Simulation summary

* Ca2SnTe3 (P-3m1), (11-20) surface, 8.9 Å film: PET-OMAD-S (machine-learned potential) surface energy per unit area 0.5 J/m²
* Au$_2$Sb(0001) surface (P6$_3$/mmc), slab thickness = 17.1 Å: r²SCAN surface energy per unit area 1.2 J/m²
* LaAuZn2In (I-4m2), (100) surface, 4.4 Å film: r2SCAN+D4+SOC (remark: doubtful: it includes the strain energy of another functional's geometry) surface energy per unit area 1.1 J/m²
* ZnIrLa(11$\bar{2}$0) surface (P$\bar{6}$m2), slab thickness = 8.6 Å: LDA (remark: doubtful: it includes the strain energy of another functional's geometry) surface energy per unit area 1.2 J/m²
* Al$_3$MnZr$_3$Si$_2$(10$\bar{1}$0) surface (P$\bar{6}$2m), slab thickness = 22.7 Å: HSE06 (remark: doubtful: it includes the strain energy of another functional's geometry) surface energy per unit area 1.7 J/m²
* YLuO3 (R3c), (11-20) surface, 8.5 Å film: WC (remark: doubtful: it includes the strain energy of another functional's geometry) surface energy per unit area 1.4 J/m²
* AuGa (P63/mmc), (10-10) surface, 10.0 Å film: HSE06 (remark: doubtful: it includes the strain energy of another functional's geometry) surface energy per unit area 0.8 J/m²
* CoHfSi(100) surface (P4/nmm), slab thickness = 7.4 Å: r2SCAN+rVV10 surface energy per unit area 2.9 J/m²